compound & space group & system & theory & remark & result \\
\hline
rock salt barium selenide & Fm$\bar{3}$m & vacant selenium site (Va$_{\mathrm{Se}}$) & r2SCAN+rVV10 with HSE06 band edges & further charges may be stable & zero-phonon transition energy for hole capture by the q = +1 defect 1.44 eV; relaxation energy for hole capture in charge state +1 0.55 eV; mean phonon energy E$_{ph}$ for capture of a hole by the +1 charge state 14 meV; S (Huang–Rhys, lower bound) for h⁺ capture at q = +1 39.5; classical energy barrier for hole capture by multiphonon emission at charge +1 0.35 eV; vertical emission energy for radiative hole capture by the +1 state 0.89 eV \\
orthorhombic MgBeO$_{2}$ & Pna2$_{1}$ & substitutional lithium impurity at the magnesium site (Li$_{\mathrm{Mg}}$) & r2SCAN with HSE06 band edges & further charges may be stable & ZPL (e⁻ capture at q = 0) 4.71 eV; relaxation energy for electron capture in charge state 0 1.49 eV; mean phonon energy of the q → q − 1 electron-capture transition with q = 0 83 meV; lower limit of the Huang-Rhys parameter for electron capture at q = 0 18.0; classical electron capture barrier ΔE$_{b}$ (initial charge 0) 1.74 eV; PL peak position for radiative electron capture by the 0 charge state 3.22 eV \\
orthorhombic La$_{2}$SiO$_{4}$Se & Pbcm & vacant selenium site (Va$_{\mathrm{Se}}$) & r2SCAN with HSE06 band edges & further charges may be stable & zero-phonon transition energy for hole capture by the q = +1 defect 1.88 eV; relaxation energy for hole capture in charge state +1 0.64 eV; mean phonon energy E$_{ph}$ for capture of a hole by the +1 charge state 38 meV; S (Huang–Rhys, lower bound) for h⁺ capture at q = +1 16.8; classical energy barrier for hole capture by multiphonon emission at charge +1 0.60 eV; vertical emission energy for radiative hole capture by the +1 state 1.24 eV \\
LiNbO3-type ZnTiO3 & R3c & O vacancy & r2SCAN with HSE06 band edges & - & zero-phonon transition energy for hole capture by the q = 0 defect 3.12 eV; relaxation energy for hole capture in charge state 0 1.21 eV; mean phonon energy E$_{ph}$ for capture of a hole by the 0 charge state 43 meV; S (Huang–Rhys, lower bound) for h⁺ capture at q = 0 28.2; classical energy barrier for hole capture by multiphonon emission at charge 0 0.75 eV; vertical emission energy for radiative hole capture by the 0 state 1.91 eV \\
β-tin tetraborate & - & substitutional carbon impurity at the oxygen site (C$_{\mathrm{O}}$), 4b site (0.22, 0.87, 0.27) & r2SCAN with HSE06 band edges & further charges may be stable & ZPL (e⁻ capture at q = -1) 2.44 eV; relaxation energy for electron capture in charge state -1 1.52 eV; mean phonon energy of the q → q − 1 electron-capture transition with q = -1 75 meV; classical electron capture barrier ΔE$_{b}$ (initial charge -1) 0.14 eV; PL peak position for radiative electron capture by the -1 charge state 0.92 eV; emission bandwidth at room temperature for electron capture by a center of charge -1 0.84 eV \\
epsilon-Ag2V4O11 & C2/m & O vacancy, site 4i at 0.18 0 0.02 & r2SCAN with HSE06 band edges & further charges may be stable & zero-phonon transition energy for hole capture by the q = +1 defect 1.49 eV; relaxation energy for hole capture in charge state +1 0.45 eV; mean phonon energy E$_{ph}$ for capture of a hole by the +1 charge state 78 meV; S (Huang–Rhys, lower bound) for h⁺ capture at q = +1 5.8; classical energy barrier for hole capture by multiphonon emission at charge +1 0.59 eV; vertical emission energy for radiative hole capture by the +1 state 1.03 eV \\
tetragonal Cu$_{6}$NbVTe$_{8}$ & P$\bar{4}$2m & vacant vanadium site (Va$_{\mathrm{V}}$) & r2SCAN+rVV10 with HSE06 band edges & further charges may be stable & ZPL (e⁻ capture at q = 0) 0.68 eV; relaxation energy for electron capture in charge state 0 0.05 eV; PL peak position for radiative electron capture by the 0 charge state 0.63 eV; emission bandwidth at room temperature for electron capture by a center of charge 0 0.11 eV \\
cubic MgCd$_{3}$Te$_{4}$ & P$\bar{4}$3m & tellurium interstitial (Te$_{\mathrm{i}}$) & r2SCAN+rVV10 with HSE06 band edges & - & ZPL (e⁻ capture at q = +1) 1.67 eV; relaxation energy for electron capture in charge state +1 0.21 eV; mean phonon energy of the q → q − 1 electron-capture transition with q = +1 18 meV; lower limit of the Huang-Rhys parameter for electron capture at q = +1 11.4; classical electron capture barrier ΔE$_{b}$ (initial charge +1) 2.53 eV; PL peak position for radiative electron capture by the +1 charge state 1.46 eV \\